bixbyite In2O3 in Ia-3, Fe on In's site, S6-symmetric In site, charge +1, 4 unpaired electrons
functional: PBEsol (partly with r2SCAN force constants) + T-matrix
remark: not checked against measurements; the defect's scattering is probably a little low; a charged defect's resonance can depend on the cell's size; leaves out scattering by the defect's spin or reorientation; the change in the bonds probably reaches beyond the atoms calculated
lowest resonance frequency of phonon scattering from scattering phase shifts, sharp and broad resonances alike: 3.6 THz

C-type yttrium oxide, (Si_Y–V_Y) defect complex, charge -1, spin 1/2, on the Y site with 6 O at a mean 2.28 Å and the Y site with 6 O at a mean 2.28 Å, about C1 symmetry, nucleus: Y with 6 O at 2.20 to 2.55 Å, 2.21 Å from the atom with the most spin
functional: PBEsol on HSE06 geometries
remark: this charge is never the stable one
atomic spin population (Voronoi partitioning): -0.008 electrons

6-atom Nb cluster on the bare, p(2×2)-reconstructed Si(100) surface with buckled dimers, most stable configuration found, no reaction with the surface
functional: DFT (PBEsol)
remark: the same calculation in r2SCAN+rVV10 missed its lab check; an atom lies within the surface; the intact adatom is only metastable; rests on an intact structure that is metastable against reacting with the surface; the flat form isn't level
average adatom–adatom binding energy per atom of the cluster, isolated-adatom reference (positive = attractive): 0.38 eV

α-germanium, vanadium in an interstitial position, lowest-energy configuration for each charge state
functional: HSE06 hybrid DFT
remark: a doubtful electronic state
lowest diagonal component of the elastic dipole tensor in its principal axes, for charge state +1 and a Fermi level at the valence band edge (positive if it swells the crystal): 4.6 eV
intermediate principal component of the defect elastic dipole in charge state +1, Fermi energy at the valence-band maximum, positive for a defect that expands the host: 6.0 eV
highest elastic dipole principal value for the defect with charge +1, Fermi level at the top of the valence band (expansion positive): 6.0 eV

second transition state in the aqueous cleavage of the Si-O bond of SiF3-OAl(OH)3⁻ (a cluster model of a silicate of Al) by HF with H3O⁺, 3 further explicit waters, etchant at 1 mol/L, its parts already together, associative path; at this point: H transfer
functional: B3LYP-D4/C-PCM
Si–O_LG distance (LG: leaving group): 1.684 angstrom
imaginary-mode frequency νi (magnitude): 402 cm⁻¹

alpha-alumina in R3̄c, #167, point defect Taᵢ, charge +1, spin 1, about S6 symmetry, nucleus: O with 4 Al at 1.84 to 1.98 Å, 4.29 Å from the atom with the most spin, mean of 6 alike
functional: r2SCAN on HSE06 geometries
remark: the sign means little, as η is near 1
CQ(¹⁷O): 2.09 MHz

interstitial carbon at the (112)/[11̄0] symmetric tilt boundary in θ-phase CuAl₂, one solute per 0.83 nm² of boundary area
functional: r2SCAN meta-GGA
remark: not checked against measurements; may depend strongly on the coverage; the fracture surfaces are metastable
Rice-Wang strengthening energy per solute atom (positive = strengthening, negative = embrittling), solute in its most stable site on either fracture surface: -0.21 eV
change in work of separation per unit area (solute at its most stable site on either fracture surface): -0.04 J/m²
E(solute at its most stable site on either fracture surface) − E(solute on an interstitial site in bulk CuAl₂): -0.50 eV

amorphous In-Ga-Zn oxide (In:Ga:Zn = 3:1:2), H atom (neighbours In at 1.81 Å (which has 5 O); nearest O at 2.69 and 2.72 Å) at an O vacancy with one H 2.1 Å away (charge -1; as H on metal; the missing O was bonded to 3 In; the metals nearest to the vacant site are In at 1.8 Å, In at 2.1 Å, In at 2.5 Å, In at 3.7 Å and In at 3.7 Å)
functional: HSE06 on r2SCAN geometries
remark: such values missed their lab check, which had only other elements; a learned potential made the glass; the structure isn't a minimum in HSE06; it may ionize in a larger cell; metals trap two of the electrons, and in HSE06 such forms are almost never as stable as charge +1
²H NMR quadrupolar coupling parameter C_Q: 0.044 MHz
asymmetry parameter η of the electric field gradient tensor: 0.25